{"compound": "Mo2W2STe7", "space_group": "P3m1, No. 156", "system": "substitutional tin impurity at the tungsten site (next to 6 Te), 1 in 6", "method": "r2SCAN+rVV10", "unit-cell parameter a [Å]": 3.535, "c-axis lattice parameter [Å]": 27.90, "avg. dopant–NN distance (6 neighbors) [Å]": 2.924, "volume change per atom [%]": 2.323}
{"compound": "CdPSe2S", "space_group": "C2/m, No. 12", "system": "nanosheet, 1 layer", "method": "PET-OMat-S+D3(BJ) (machine-learned potential)", "cleavage energy E_cl [J/m^2]": 0.3}
{"compound": "InTi2", "space_group": "Cmcm, No. 63", "method": "DFT-LDA", "near-Fermi-level density of states (DOS, window half-width ≈ 0.4 eV) [states/eV per atom]": 1.155}
{"compound": "SnCu2MgSe4", "space_group": "Pmn21, No. 31", "system": "(010) face, 14.0 Å film", "method": "HISS+SOC", "remark": "doubtful: the k-points may have missed a band edge, or a crossing of bands", "calculated band gap [eV]": 0.2}
{"compound": "Ga3Pt3Sc", "space_group": "R-3, No. 148", "system": "(0001) face, 11.7 Å film", "method": "DFT-LDA", "near-Fermi-level density of states (DOS, window half-width ≈ 0.2 eV) [states/eV per atom]": 0.290}
{"compound": "MoCS", "space_group": "Cmc21, No. 36", "system": "substitutional chlorine impurity at the sulfur site, 1 in 12", "method": "BLYP", "remark": "doubtful: it includes the strain energy of another functional's geometry", "substitution energy E_sub [eV]": 1.8}
{"compound": "WVO4", "space_group": "I41md, No. 109", "method": "r2SCAN+rVV10", "near-Fermi-level density of states (DOS, window half-width ≈ 0.4 eV) [states/eV per atom]": 0.357}
{"compound": "PdTl2", "space_group": "I4/mcm", "system": "Li substituting for Pd, 1 in 8", "method": "PET-OMat-S (machine-learned potential)", "substitution energy E_sub [eV]": -0.1}
{"compound": "Hf2Ge", "space_group": "I4/mcm, No. 140", "system": "substitutional chromium impurity at the germanium site, 1 in 8", "method": "r2SCAN meta-GGA", "near-Fermi-level density of states (DOS, window half-width ≈ 0.4 eV) [states/eV per atom]": 0.555, "degree of spin polarisation around E_F [%]": 9.10, "net spin magnetisation per cell [Bohr magnetons]": 4.706, "maximum atom-resolved spin moment [Bohr magnetons]": 3.330}
{"compound": "ScOI", "system": "N substituting for O (site 2 of 2) in a sheet, 1 in 8", "method": "DFT (PBEsol)", "remark": "doubtful", "work function [eV]": 5.9}
{"compound": "LiSrBi", "space_group": "P4/nmm", "system": "(100) surface, 7.2 Å film", "method": "PBEsol+D3", "EA [eV]": 2.6}
{"compound": "bridgmanite (magnesium metasilicate)", "system": "substitutional chromium impurity at the magnesium site, 1 in 8", "method": "DFT (PBEsol)", "substitution energy E_sub [eV]": 4.3}
{"compound": "Pb3S2Se", "space_group": "Immm, No. 71", "method": "DFT (PBEsol)", "ΔE_f [eV atom⁻¹]": -0.6}
{"compound": "Mo2TaS6", "space_group": "Cm, No. 8", "method": "HSE06+D3(BJ)", "remark": "doubtful: it includes the strain energy of another functional's geometry", "ΔE_f [eV atom⁻¹]": -1.1}
{"compound": "Pb2SeTe", "space_group": "Pmn21, No. 31", "system": "(100) face, 9.1 Å film", "method": "HISS", "IP [eV]": 5.1}
{"compound": "copper gallium telluride", "space_group": "P3m1, No. 156", "system": "(11-20) face, 4.2 Å film", "method": "HSE06 hybrid DFT", "remark": "doubtful: this k-mesh is coarse for a metal", "IP [eV]": 5.7}
{"compound": "TiVO4", "space_group": "Pca21", "system": "Fe substituting for V, 1 in 8", "method": "optPBE-vdW", "remark": "doubtful: the moment doesn't fit the electron count, so bands are partly filled on this k-mesh", "net spin magnetisation per cell [Bohr magnetons]": 10.46, "maximum atom-resolved spin moment [Bohr magnetons]": 3.803}
{"compound": "Pb2FeLiO6", "space_group": "R3, No. 146", "system": "neutral lead antisite on the iron site, 40-atom cell", "method": "r2SCAN meta-GGA", "near-Fermi-level density of states (DOS, window half-width ≈ 0.4 eV) [states/eV per atom]": 0.200, "degree of spin polarisation around E_F [%]": -41.10, "net spin magnetisation per cell [Bohr magnetons]": 3.565, "maximum atom-resolved spin moment [Bohr magnetons]": 1.364}
{"compound": "C15 NbCo2", "space_group": "Fd-3m", "system": "Cd substituting for Nb, 1 in 8", "method": "r2SCAN meta-GGA", "near-Fermi-level density of states (DOS, window half-width ≈ 0.4 eV) [states/eV per atom]": 1.057, "degree of spin polarisation around E_F [%]": -13.93, "net spin magnetisation per cell [Bohr magnetons]": 27.51, "maximum atom-resolved spin moment [Bohr magnetons]": 1.781}
{"compound": "Pt2HfSi2", "space_group": "I4/mmm, No. 139", "system": "(100) face, 7.9 Å film", "method": "r2SCAN meta-GGA", "mean nearest-neighbor separation [Å]": 2.431, "slab thickness between the outermost nuclei [Å]": 6.747, "shortest interatomic distance [Å]": 2.322}
{"compound": "Cd2SeTe", "space_group": "Pmc21, No. 26", "system": "(010) face, 7.7 Å film", "method": "vdW-DF3-opt1", "remark": "doubtful: it includes the strain energy of another functional's geometry", "surface energy γ [J/m^2]": 0.3}
{"compound": "MoSSe", "space_group": "Pnnm", "system": "sheet, 3 layers", "method": "rVV10", "remark": "doubtful", "effective mass of electrons [mₑ]": 0.70}
{"compound": "Ni3Si4", "space_group": "C2/m, No. 12", "system": "(001) face, 13.5 Å film", "method": "DFT-LDA", "work function [eV]": 4.7}
{"compound": "BaAu2InSn", "system": "(100) film, about 9 Å thick", "method": "DFT (PBEsol)", "unit-cell parameter a [Å]": 4.632, "unit-cell parameter b [Å]": 11.88, "mean nearest-neighbor separation [Å]": 2.893, "vertical height h between the lowest and highest atoms [Å]": 7.304}
{"compound": "ZnCaBa", "space_group": "P4/nmm, No. 129", "system": "(110) face, 5.4 Å film", "method": "HSE12s", "calculated band gap [eV]": 0.0}
{"compound": "RhInBr6", "space_group": "C2, No. 5", "system": "nanosheet, 1 layer", "method": "MACE-MPA-0+D3(BJ) (machine-learned potential)", "ΔE_f [eV atom⁻¹]": -0.9}
{"compound": "BiSF", "space_group": "Pnma, No. 62", "system": "nanosheet, 3 layers", "method": "HISS+SOC", "IP [eV]": 6.9}
{"compound": "Zn2CdO3", "space_group": "Cc, No. 9", "system": "(010) face, 10.1 Å film", "method": "HSE06 hybrid DFT", "IP [eV]": 6.4}
{"compound": "In3PdCa3Ge2", "space_group": "P31m, No. 157", "method": "r2SCAN meta-GGA", "unit-cell parameter a [Å]": 7.350, "c-axis lattice parameter [Å]": 4.420}
{"compound": "Ga2Ni4Y2Sr", "space_group": "C2/m, No. 12", "system": "(110) face, 7.6 Å film", "method": "PET-OMat-S (machine-learned potential)", "surface energy γ [J/m^2]": 1.2}
{"compound": "In4Rh3", "space_group": "R-3m, No. 166", "system": "neutral vacant rhodium site (14-fold site), 28-atom cell, Rh-rich", "method": "r2SCAN meta-GGA", "defect formation energy [eV]": 0.8}
{"compound": "CrRh3", "space_group": "Pm-3m", "system": "Fe substituting for Rh, 1 in 24", "method": "r2SCAN meta-GGA", "remark": "doubtful", "near-Fermi-level density of states (DOS, window half-width ≈ 0.4 eV) [states/eV per atom]": 0.980, "degree of spin polarisation around E_F [%]": 26.09}